First-principles data

ordered Pd5Zn0.5Hg0.5 (space group C2/m) / rev-vdW-DF2 (remark: doubtful: it includes the strain energy of another functional's geometry) / formation energy referenced to the C2/m phases of Pd5Zn and Pd5Hg: -0.182 meV atom⁻¹